Calculated properties

zircon-type LuVO4 [I41/amd] was studied in HSE03, where its calculated band-gap energy equals 4.20 eV. Measurements on LuVO4 (I41/amd) find a band gap of 3.8 eV (single crystal).